Calculated properties

formula	space group	case	functional	electron effective mass m* [m0]
tetragonal Tl<sub>4</sub>CdHgSi<sub>2</sub>Te<sub>8</sub>	No. 111	-	SCAN	0.18
Ge$_3$Si$_3$N$_8$	R3	+1.5% uniaxial strain along [0001]	r²SCAN	0.34